Computed values

formula & symmetry & system & theory & remark & ΔE$_{sub}$ [eV] \\
\hline
orthorhombic BiO$_2$ (bismuth dioxide) & Pnna, No. 52 & As$_{\mathrm{Bi}}$ (site 1 of 2), 1 in 16 & SCAN+rVV10 & doubtful: it includes the strain energy of another functional's geometry & 0.24 \\
tetragonal Ni$_2$Nb$_2$GeSi & P4mm, No. 99 & Mo$_{\mathrm{Nb}}$ (next to 4 Ge, 4 Nb, 4 Ni and 1 Si), 1 in 8 & PBEsol & - & 0.75 \\
Nb3Te4 & P63/m & I substituting for Te (6-fold site), 1 in 16 & r²SCAN+rVV10+SOC & doubtful: it includes the strain energy of another functional's geometry & 0.44 \\
cubic PtPS & P2$_1$3, No. 198 & Se$_{\mathrm{S}}$, 1 in 16 & r²SCAN+SOC & doubtful: it includes the strain energy of another functional's geometry & 0.31 \\
trigonal Ta$_2$Ba$_3$LiO$_9$ & P$\bar{3}$m1, No. 164 & Ru$_{\mathrm{Ta}}$, 1 in 6 & r2SCAN & - & 5.61 \\
InZr$_2$N MAX phase & - & Si$_{\mathrm{In}}$, 1 in 8 & PBEsol & - & 0.11 \\
LaPdAl11 & C2/m & Ni substituting for Pd, 1 in 4 & PBEsol & - & 0.63 \\
rhombohedral CrV$_3$Zr$_2$ & R$\bar{3}$m, No. 166 & Ta$_{\mathrm{Zr}}$, 1 in 8 & r2SCAN & - & -0.36 \\